Computed values

non-centrosymmetric orthorhombic Pca21 HfO2 co-substituted with N on 3.12% of the anion positions and H on 3.12% of the anion positions, relaxed lattice, Hf32O60N2H2 simulation cell by PBEsol => mean static permittivity (at fixed strain) 22.0, static permittivity along the long axis a (at fixed strain) 19.9, static permittivity along b (at fixed strain) 23.4, static permittivity along the polar axis c (at fixed strain) 22.6
2 Sc_Mg + 1 V_Mg in 16-formula-unit rock-salt MgO, lowest arrangement found, stress-free, space group Fmm2, pseudocubic axes a ≤ b ≤ c, single domain at 0 K and fixed strain by LDA (remark: the same calculation in r2SCAN+rVV10 missed its lab check; r2SCAN+rVV10 misses the rise in permittivity seen in real (Be,Mg)O films) => mean static permittivity 11.3, static permittivity along a 11.1, static permittivity along b 11.1, static permittivity along c 11.6
non-centrosymmetric orthorhombic Pca21 ZrO2 co-substituted with N on 1.56% of the anion positions and Cl on 1.56% of the anion positions, relaxed lattice, Zr32O62NCl simulation cell by HSE06 => mean static permittivity (at fixed strain) 25.3, static permittivity along the long axis a (at fixed strain) 21.5, static permittivity along b (at fixed strain) 26.9, static permittivity along the polar axis c (at fixed strain) 27.5
calcium and tantalum co-doped HfO2, monoclinic P21/c polymorph, 6.25% and 12.5% of cation sites respectively, fully relaxed Hf26Ta4Ca2O64 supercell, one special quasi-random structure by r2SCAN => mean static permittivity (at fixed strain) 18.5, lowest principal static permittivity (at fixed strain) 15.1, middle principal static permittivity (at fixed strain) 19.4, highest principal static permittivity (at fixed strain) 21.2
tetragonal (P42/nmc) Hf0.5Zr0.5O2 co-doped with 6.25 at.% Ba and 12.5 at.% Nb (cation basis), fully relaxed Hf13Zr13Nb4Ba2O64 supercell, one special quasi-random structure by LDA (remark: the same calculation in r2SCAN+rVV10 missed its lab check; the tetragonal cell is distorted, and is tetragonal only on average; the cell is held, and may deform if free) => mean static permittivity (at fixed strain) 32.3, lowest principal static permittivity (at fixed strain) 20.2, middle principal static permittivity (at fixed strain) 34.7, highest principal static permittivity (at fixed strain) 42.1
Y-doped, O-deficient anatase TiO2 (2 Y_Ti + 1 V_O in 24 f.u.), lowest-energy ordering among those searched, stress-free, space group Pm, ideal anatase axes with a ≤ b, single domain at 0 K, strain fixed by r²SCAN+rVV10 with PBEsol's Born charges and ε∞ (remark: this method missed its lab check; functionals disagree over twofold along one direction; the cell is polar, so this may be a frozen ferroelectric's response) => mean static permittivity 44.5, static permittivity along a 52.2, static permittivity along b 55.6, static permittivity along c 25.6
t-HfO2:Mg (P42/nmc) with 6.25% Mg on the cation sublattice and 3.12% charge-compensating V_O on the O sublattice, polar-phase (001) in-plane lattice, ε∥ = -2%, this phase in its lowest-energy epitaxial orientation, single quasirandom Hf30Mg2O62 supercell by r²SCAN+rVV10 (remark: this method missed its lab check; the tetragonal cell is distorted, and is tetragonal only on average) => mean static permittivity (at fixed strain) 28.8, static permittivity normal to the film (at fixed strain, with its fourfold axis along the film's normal) 19.2, lowest principal static permittivity (at fixed strain) 19.1, middle principal static permittivity (at fixed strain) 31.0, highest principal static permittivity (at fixed strain) 36.2
silicon and cerium co-doped Hf0.5Zr0.5O2, monoclinic P21/c polymorph, 3.12% and 3.12% of cation sites respectively, fully relaxed Hf15Zr15SiCeO64 supercell, one special quasi-random structure by r²SCAN+rVV10 => mean static permittivity (at fixed strain) 18.5, lowest principal static permittivity (at fixed strain) 15.6, middle principal static permittivity (at fixed strain) 18.8, highest principal static permittivity (at fixed strain) 21.0
polar Pca2₁ phase of Hf0.5Zr0.5O2 with 3.12 cat.% Zn and 3.12 cat.% W, fully relaxed Hf15Zr15ZnWO64 supercell, one special quasi-random structure by LDA => mean static permittivity (at fixed strain) 23.7, static permittivity along the long axis a (at fixed strain) 21.0, static permittivity along b (at fixed strain) 26.0, static permittivity along the polar axis c (at fixed strain) 24.1
P21/c HfO2 with La on 12.5% of the cation sublattice and compensating vacancies on 3.12% of the O sublattice, the dopants filling neighbouring cation planes in sequence, perpendicular to the a axis of the polar phase, relaxed lattice, Hf28La4O62 simulation cell by HSE06 => mean static permittivity (at fixed strain) 19.0, lowest principal static permittivity (at fixed strain) 15.7, middle principal static permittivity (at fixed strain) 19.6, highest principal static permittivity (at fixed strain) 21.9
(Dy, H) co-doped rutile TiO2 (1 Ti-site Dy and 1 interstitial H in 16 f.u.), lowest-energy ordering found, stress-free lattice, symmetry P1, ideal rutile axes chosen so that a ≤ b, single domain, mechanically clamped response at 0 K by LDA (remark: the same calculation in r2SCAN+rVV10 missed its lab check; the rutile cell can't hold a distortion that may lower it; the cell is polar, so this may be a frozen ferroelectric's response; undoped rutile TiO2 comes out much too soft) => mean static permittivity 171, static permittivity along a 125, static permittivity along b 150, static permittivity along c 238
LaLuO3 with the perovskite structure, (111) film biaxially strained by -2%, P21/c structure, pseudo-cubic cell with a ≤ b ≤ c, single domain, clamped at constant strain, 0 K by r²SCAN+rVV10 with PBEsol's Born charges and ε∞ (remark: not checked against measurements) => mean static permittivity 27.1, static permittivity normal to the film 28.2, static permittivity along a 29.3, static permittivity along b 26.1, static permittivity along c 26.1
ZrO2 with the monoclinic P21/c structure, Al acceptors on 12.5% of the cation sublattice, O-site vacancies (3.12%) providing charge compensation, polar-phase (001) in-plane lattice, ε∥ = -2%, this phase in its lowest-energy epitaxial orientation, single quasirandom Zr28Al4O62 supercell by PBEsol (remark: not checked against measurements) => mean static permittivity (at fixed strain) 21.3, static permittivity normal to the film (at fixed strain, with its long axis along the film's normal and its twofold axis in the film's plane) 16.8, mean optical permittivity 5.13, lowest principal static permittivity (at fixed strain) 16.6, middle principal static permittivity (at fixed strain) 20.3, highest principal static permittivity (at fixed strain) 27.0
tetragonal (P42/nmc) Hf0.5Zr0.5O2 with Sr on 3.12% of the cation sites, compensating vacancies on 1.56% of the O sites and uncompensated vacancies on 3.12% of the O sites, stress-free, one quasi-random Zr16Hf15SrO61 cell by PBEsol (remark: the same calculation in r2SCAN+rVV10 missed its lab check; the tetragonal cell is distorted, and is tetragonal only on average) => mean static permittivity (at fixed strain) 33.8, lowest principal static permittivity (at fixed strain) 27.5, middle principal static permittivity (at fixed strain) 35.3, highest principal static permittivity (at fixed strain) 38.7
tetragonal (P42/nmc) HfO2 with Be on 3.12% of the cation sites and compensating vacancies on 1.56% of the O sites, clamped to the polar phase's (111) plane at -2% biaxial strain, in its own lowest orientation, one quasi-random Hf31BeO63 cell by LDA (remark: the same calculation in r2SCAN+rVV10 missed its lab check; the tetragonal cell is distorted, and is tetragonal only on average) => mean static permittivity (at fixed strain) 28.2, static permittivity normal to the film (at fixed strain, with its fourfold axis at about 55° to the film's normal) 29.8, lowest principal static permittivity (at fixed strain) 19.9, middle principal static permittivity (at fixed strain) 32.2, highest principal static permittivity (at fixed strain) 32.5
perovskite BaZrO3:Y,Ta (1 Y_Zr + 1 Ta_Zr per 8 f.u.), lowest-energy configuration found, zero stress, SG P4/m, pseudocubic a ≤ b ≤ c, single-domain, 0 K, strain held fixed by LDA (remark: the same calculation in r2SCAN+rVV10 missed its lab check) => mean static permittivity 55.4, static permittivity along a 60.9, static permittivity along b 60.9, static permittivity along c 44.4